Computed values

Compound	Space group	Case	Method	Remark	Electron-wind coefficient K, the wind's effective charge times the resistivity (negative if pushed along the electron flow) (current along the jump) [μΩ cm]
Al3Hf	I4/mmm	vacancy-mediated Hf self-diffusion jump, 3.92 Å hop along (0, -1, 0) in fractional coordinates, D0_22 phase	RPBE + a wind-force scattering model	the same calculation in r2SCAN missed its lab check; may depend on the cell's size; another atom leaves its site on the way; its sign is often wrong in transition metals	-355